Calculated properties

1. rhombohedral Li3YCl6 (lithium yttrium chloride) (R3, no. 146): HSE06 theoretical energy band gap 6.5 eV
2. YRhTe (F-43m): HSE06 theoretical energy band gap 0.9 eV
3. SiCO4 (I-4): an optimally tuned hybrid theoretical energy band gap 11.4 eV
4. hexagonal NaCaP (sodium calcium phosphide) (P-62m, no. 189): PBE theoretical energy band gap 1.3 eV
5. MnNi2Cu (P4/mmm): PBE theoretical energy band gap 0.0 eV
6. rhombohedral BiNaP2S6 (R3, no. 146): HSE06 theoretical energy band gap 2.6 eV
7. orthorhombic Sc4TiNi2Si (scandium titanium nickel silicide) (Ima2, no. 46): PBE theoretical energy band gap 0.0 eV
8. tetragonal Tl2Cu3FeSe4 (thallium copper iron selenide) (P42/mcm, no. 132): r2SCAN+rVV10 theoretical energy band gap 0.5 eV